Calculated properties

tetragonal MgBeH4 [I-4, no. 82] was studied in DFT (r2SCAN), where its formation energy from the elements equals -0.14 eV atom⁻¹.
rhombohedral K4SeBr2 [R-3m, no. 166] was studied in G0W0 with the Bethe-Salpeter equation (from r2SCAN) (remark: estimated for the indirect exciton, with the direct one at 3.78 eV), where its calculated G0W0+BSE optical gap equals 3.68 eV.
tetragonal RhPd2H5 [I-4m2, no. 119] was studied in DFT (r2SCAN), where its crystallographic density D_x equals 8.77 g/cm^3, its E_hull (compound itself excluded from the hull) equals 21 meV per atom, its atomisation energy per atom equals 3.21 eV atom⁻¹ and its N(E_F) equals 0.20 per eV per atom.
tetragonal Co7Pt [P4/mmm, no. 123] was studied in DFT (r2SCAN), where its maximum local magnetic moment equals 2.09 μB, its saturation magnetic polarisation J_s equals 1.74 T, its magnitude of the spin polarization at the Fermi level equals 60 % and its energy gain of the FM state over the most stable alternative spin configuration equals 71 meV per magnetic atom.